Calculated properties

Formula, Theory, Remark, Result
"F-43m AlAs(110) on I-42d CuInSe2(110), fit 2", r2SCAN+rVV10, this method missed its lab check, valence offset (film less substrate) -0.66 eV; conduction offset (film less substrate) 0.99 eV
"KSb0.75Ta0.25O3/Ag0.5K0.5NbO3, pseudomorphic on SrTiO3(001)", a dielectric-dependent hybrid+SOC, -, hole barrier from the first layer into the second -1.043 eV; calculated first layer's gap 3.582 eV; calculated second layer's gap 2.588 eV
NdHg(100) [Pm-3m]/YOF(0001) [R-3m], r2SCAN+rVV10 with HSE06 band edges, this method failed a lab check: a barrier's change between two metals on one substrate; 4f levels left out, electron barrier 1.20 eV; hole barrier 5.46 eV
Hf(10-10) [P63/mmc]/CsAgO(100) [I4/m], r2SCAN+rVV10 with HSE06 band edges, this method failed a lab check: a barrier's change between two metals on one substrate, electron barrier 0.80 eV; hole barrier 1.94 eV
"crystalline MoAlC2 gate on a-HfO2, with 2 interfacial O atoms per nm²", r²SCAN, a learned potential made the glass; this method failed its lab check, effective work function 3.973 eV
KPrS2(10-14) [R-3m]/InGaZnO4(11-20) [R3m], r2SCAN+rVV10 with HSE06 band edges, 4f levels left out, valence offset (film less substrate) 1.32 eV; conduction offset (film less substrate) 1.41 eV
Fm-3m LaMg3(111) on R-3 CaSnF6(01-12), r2SCAN+rVV10, -, shortest distance across 1.91 Å; interface dipole -1.87 eV
film of KNbO3(100) [Amm2] on SrZrO3(100) [Pm-3m], r2SCAN+rVV10, -, work of separation 1.02 J/m²; shortest distance across 2.18 Å; interface dipole -1.45 eV
"F-43m ZnSe(100) on F-43m GaP(100), fit 2", r2SCAN+rVV10, this method missed its lab check, conduction offset (film less substrate) -0.04 eV
OsPt gate on a-HfO2, r²SCAN, a learned potential made the glass; this method failed a lab check: effective work function on HfO₂, effective work function 4.848 eV
amorphous Si0.8Be0.2O1.8 on GaAs, r²SCAN, a learned potential made the glass; this method failed its lab check, insulator density 2.295 g/cm³; insulator's optical permittivity 2.217
CuPd(110)/SiC(10−10) (4H type) stack, r2SCAN+rVV10 with HSE06 band edges, -, electron barrier 1.80 eV